Computed values

cubic Y2O3 (Ia-3, No. 206), H in an interstitial position adjacent to a substitutional N impurity at the O site (H_i–N_O), lowest-energy configuration for each charge state
functional: r2SCAN
remark: not checked against measurements
relaxation volume (charge 0): 3.6 Å³
slope of the formation energy with tensile biaxial strain in the (001) plane (charge 0, minimum over orientations): -49 meV/%
slope of the formation energy with tensile biaxial strain in the (001) plane (charge 0, maximum over orientations): -11 meV/%
slope of the formation energy with tensile strain under uniaxial stress along [110] (charge 0, minimum over orientations): -41 meV/%
slope of the formation energy with tensile strain under uniaxial stress along [110] (charge 0, maximum over orientations): 8 meV/%

monoclinic HfO2 (P21/c), Al on Hf's site next to N on O's site, in its lowest form at each charge
functional: r2SCAN
remark: the pair may not be bound; not checked against measurements
relaxation volume (charge -2, Fermi level at the valence band top): 0.8 Å³
relaxation volume (charge -2, Fermi level at the conduction band bottom): -0.9 Å³
slope of the formation energy with tensile biaxial strain in the (001) plane (charge -2, Fermi level at the valence band top): 69 meV/%
slope of the formation energy with tensile strain under uniaxial stress along [100] (charge -2, Fermi level at the valence band top): -87 meV/%

InGaZnO4 (P2/m), Mg on Zn's site next to interstitial O, with its cations ordered, in its lowest form at each charge
functional: HSE06
remark: the pair may not be bound; not checked against measurements
relaxation volume (charge 0): 8.2 Å³
slope of the formation energy with tensile biaxial strain in the (001) plane (charge 0): -123 meV/%
slope of the formation energy with tensile strain under uniaxial stress along [100] (charge 0): -52 meV/%

alpha-Al2O3 (R-3c, No. 167), N in an interstitial position (N_i), in the lowest-lying minimum on its diffusion path
functional: r2SCAN
remark: not checked against measurements
relaxation volume (charge -3, Fermi level at the valence band top): 16.0 Å³
relaxation volume (charge -3, Fermi level at the conduction band bottom): -7.9 Å³

NiAl (Pm-3m, No. 221), substitutional Si impurity at the Al site (SiAl)
functional: r2SCAN
relaxation volume (216-site supercell): -2.2 Å³
distance from the defect atom to the nearest Ni atom: 2.40 Å
Bader charge of the Si defect atom: 0.17 e

diamond cubic Si (Fd-3m, No. 227), substitutional Sn adjacent to substitutional N (SnSi–NSi), lowest-energy configuration for each charge state
functional: HSE06
relaxation volume (charge -1, Fermi level at the valence band top): -13.5 Å³
relaxation volume (charge -1, Fermi level at the conduction band bottom): -10.7 Å³
slope of the formation energy with tensile biaxial strain in the (001) plane (charge -1, Fermi level at the valence band top): 104 meV/%
slope of the formation energy with tensile strain under uniaxial stress along [110] (charge -1, Fermi level at the valence band top, minimum over orientations): -17 meV/%
slope of the formation energy with tensile strain under uniaxial stress along [110] (charge -1, Fermi level at the valence band top, maximum over orientations): 114 meV/%

β-Ga2O3, Ga vacancy adjacent to a substitutional Si impurity at the Ga site (VGa–SiGa), lowest-energy configuration for each charge state
functional: DD-r²SCAN
remark: not checked against measurements
relaxation volume (charge -2, Fermi level at the valence band top): -4.6 Å³
relaxation volume (charge -2, Fermi level at the conduction band bottom): -19.0 Å³
slope of the formation energy with tensile biaxial strain in the (001) plane (charge -2, Fermi level at the valence band top): 182 meV/%
slope of the formation energy with tensile strain under uniaxial stress along [100] (charge -2, Fermi level at the valence band top): -92 meV/%

2H-AlN, H in an interstitial position adjacent to a substitutional Ti impurity at the Al site (H_i–Ti_Al), lowest-energy configuration for each charge state
functional: HSE06
remark: not checked against measurements
relaxation volume (charge 0): 5.5 Å³
slope of the formation energy with tensile biaxial strain in the (001) plane (charge 0): -93 meV/%
slope of the formation energy with tensile strain under uniaxial stress along [100] (charge 0, minimum over orientations): -37 meV/%
slope of the formation energy with tensile strain under uniaxial stress along [100] (charge 0, maximum over orientations): -25 meV/%

C54 TiSi2, substitutional Ta impurity at the Ti site (TaTi)
functional: RPBE
remark: not checked against measurements
relaxation volume: 1.1 Å³
slope of the formation energy with tensile biaxial strain in the (001) plane: -19 meV/%
slope of the formation energy with tensile strain under uniaxial stress along [100]: -11 meV/%

wurtzite GaN, H in an interstitial position adjacent to a substitutional O impurity at the N site (H_i–O_N), lowest-energy configuration for each charge state
functional: r2SCAN
remark: not checked against measurements
relaxation volume (charge 0): 3.8 Å³
slope of the formation energy with tensile biaxial strain in the (001) plane (charge 0): -46 meV/%
slope of the formation energy with tensile strain under uniaxial stress along [100] (charge 0, minimum over orientations): -24 meV/%
slope of the formation energy with tensile strain under uniaxial stress along [100] (charge 0, maximum over orientations): 2 meV/%

W (Pm-3n), interstitial H, another low site, H next to 4 W, 1.79 Å from the nearest ideal W site
functional: r2SCAN
remark: rough, from a coarse k-mesh
relaxation volume: 2.5 Å³

beta-Si3N4 (P63/m, No. 176), N on the Si site (NSi), lowest-energy configuration for each charge state
functional: DD-r²SCAN
remark: not checked against measurements
relaxation volume (charge -1, Fermi level at the valence band top): 1.8 Å³
relaxation volume (charge -1, Fermi level at the conduction band bottom): -0.5 Å³
slope of the formation energy with tensile biaxial strain in the (001) plane (charge -1, Fermi level at the valence band top): -38 meV/%
slope of the formation energy with tensile strain under uniaxial stress along [100] (charge -1, Fermi level at the valence band top, minimum over orientations): -80 meV/%
slope of the formation energy with tensile strain under uniaxial stress along [100] (charge -1, Fermi level at the valence band top, maximum over orientations): 51 meV/%

CoAl (Pm-3m, No. 221), Cl in an interstitial position (Cl_i), lowest-energy site, Cl coordinated by 4 Co and 2 Al
functional: r2SCAN
remark: run without spin, though r2SCAN would give the crystal moments; rough, from a coarse k-mesh
relaxation volume: 25.2 Å³

theta-TaN, substitutional Y impurity at the Ta site (YTa)
functional: RPBE
remark: not checked against measurements
relaxation volume: 6.4 Å³
local moment on the solute: 0.0 μB
change in the total moment from the defect: 0.0 μB
slope of the formation energy with tensile biaxial strain in the (001) plane: -241 meV/%
slope of the formation energy with tensile strain under uniaxial stress along [100]: -85 meV/%

zinc-blende Si0.5Ge0.5, C in an interstitial position (C_i), ordered alloy, lowest-energy configuration along the migration path
functional: PBEsol
remark: not checked against measurements
relaxation volume (charge 0): 8.7 Å³

W5Si3 (I4/mcm, No. 140), N substituting for Si in an off-center position, Wyckoff position 8h, occupied by Si
functional: r2SCAN
remark: another form has nearly the same energy
relaxation volume (192-site supercell): -0.7 Å³
distance from the defect atom to the nearest W atom: 2.01 Å
displacement of the N defect atom from the center of its site: 0.95 Å
Bader charge of the N defect atom: -1.39 e

AlP (F-43m, No. 216), Al-site B at the (111) ISF, in the q = 0 charge state
functional: r²SCAN (VASP)
relaxation volume (far from the fault): -20.5 Å³

4H-SiC, Si self-interstitial (Si_i), lowest-energy configuration for each charge state
functional: DD-r²SCAN
remark: not checked against measurements
relaxation volume (charge -2, Fermi level at the valence band top): 21.3 Å³
relaxation volume (charge -2, Fermi level at the conduction band bottom): 20.4 Å³
slope of the formation energy with tensile biaxial strain in the (001) plane (charge -2, Fermi level at the valence band top): -543 meV/%
slope of the formation energy with tensile strain under uniaxial stress along [100] (charge -2, Fermi level at the valence band top, minimum over orientations): -320 meV/%
slope of the formation energy with tensile strain under uniaxial stress along [100] (charge -2, Fermi level at the valence band top, maximum over orientations): -68 meV/%

Nb (Im-3m, No. 229), substitutional Ti (TiNb)
functional: r2SCAN
relaxation volume (216-site supercell): -1.1 Å³
distance from the defect atom to the nearest Nb atom: 2.87 Å
Bader charge of the Ti defect atom: 0.93 e

A-type La2O3, substitutional Ni impurity at the La site (NiLa), lowest-energy configuration for each charge state
functional: DD-r²SCAN
remark: not checked against measurements
relaxation volume (charge -1, Fermi level at the valence band top): -2.9 Å³
relaxation volume (charge -1, Fermi level at the conduction band bottom): -3.4 Å³

wurtzite ZnO (P63mc), Cu on Zn's site next to interstitial H, in its lowest form at each charge
functional: HSE06
remark: not checked against measurements
relaxation volume (charge 0): 6.8 Å³
slope of the formation energy with tensile biaxial strain in the (001) plane (charge 0): -107 meV/%
slope of the formation energy with tensile strain under uniaxial stress along [100] (charge 0, minimum over orientations): -34 meV/%
slope of the formation energy with tensile strain under uniaxial stress along [100] (charge 0, maximum over orientations): -22 meV/%

YSi (Cmcm, No. 63), Cl in an interstitial position (Cl_i)
functional: r2SCAN
relaxation volume (192-site supercell): 23.2 Å³
distance from the defect atom to the nearest Y atom: 2.52 Å
Bader charge of the Cl defect atom: -0.98 e

fcc Ni, substitutional Pt (PtNi)
functional: RPBE
remark: this method missed its lab check
relaxation volume: 5.7 Å³
slope of the formation energy with tensile biaxial strain in the (111) plane: -91 meV/%
slope of the formation energy with tensile strain under uniaxial stress along [100]: -18 meV/%

rutile GeO2, Ge vacancy adjacent to a substitutional Si impurity at the Ge site (VGe–SiGe), in the lowest-lying minimum on its diffusion path
functional: PBEsol
remark: a rival form or path lies close; not checked against measurements
relaxation volume (charge -4, Fermi level at the valence band top): 6.1 Å³
relaxation volume (charge -4, Fermi level at the conduction band bottom): -26.9 Å³

CuAu-I ordered In0.5Ga0.5As (P-4m2, No. 115), Ag in an interstitial position (Ag_i), ordered alloy, lowest-energy configuration along the migration path
functional: r2SCAN
remark: a rival form or path lies close; not checked against measurements
relaxation volume (charge +1, Fermi level at the valence band top): 16.4 Å³
relaxation volume (charge +1, Fermi level at the conduction band bottom): 31.8 Å³

rutile SnO2 (P42/mnm), Cu on Sn's site, in its lowest form at each charge
functional: r2SCAN
remark: not checked against measurements
relaxation volume (charge -1, Fermi level at the valence band top): -4.3 Å³
relaxation volume (charge -1, Fermi level at the conduction band bottom): -12.9 Å³

ordered Hf0.5Zr0.5O2 (Pc, No. 7), H in an interstitial position adjacent to H in an interstitial position (H_i–H_i), ordered alloy, lowest-energy configuration for each charge state
functional: HSE06
remark: the pair may not be bound; not checked against measurements
relaxation volume (charge +2, Fermi level at the valence band top): 4.6 Å³
relaxation volume (charge +2, Fermi level at the conduction band bottom): 8.0 Å³
slope of the formation energy with tensile biaxial strain in the (001) plane (charge +2, Fermi level at the valence band top): -79 meV/%
slope of the formation energy with tensile strain under uniaxial stress along [100] (charge +2, Fermi level at the valence band top): -75 meV/%

TaSi2 (P6222, No. 180), Ta on the Si site (TaSi)
functional: r2SCAN
relaxation volume (243-site supercell): 8.9 Å³
distance from the defect atom to the nearest Si atom: 2.65 Å
displacement of the Ta defect atom from the center of its site: 0.14 Å
Bader charge of the Ta defect atom: 0.66 e

L12 Al3Sc (Pm-3m), In on Sc's site
functional: r2SCAN
remark: not checked against measurements
relaxation volume: 8.6 Å³
slope of the formation energy with tensile biaxial strain in the (001) plane: -80 meV/%
slope of the formation energy with tensile strain under uniaxial stress along [100]: -33 meV/%

monoclinic ZrO2, In in an interstitial position (In_i), in the lowest-lying minimum on its diffusion path
functional: HSE06
remark: a rival form or path lies close; not checked against measurements
relaxation volume (charge +1, Fermi level at the valence band top): 16.4 Å³
relaxation volume (charge +1, Fermi level at the conduction band bottom): 15.9 Å³

Mo (Im-3m, No. 229), substitutional Pd (PdMo)
functional: PBEsol
remark: this method missed its lab check
relaxation volume: -0.6 Å³
slope of the formation energy with tensile biaxial strain in the (110) plane: 12 meV/%
slope of the formation energy with tensile strain under uniaxial stress along [100]: 5 meV/%

fluorite-type CoSi2 (Fm-3m, No. 225), Co vacancy adjacent to a substitutional Mg impurity at the Co site (VCo–MgCo), in the lowest-lying minimum on its diffusion path
functional: r2SCAN
remark: not checked against measurements
relaxation volume: 9.3 Å³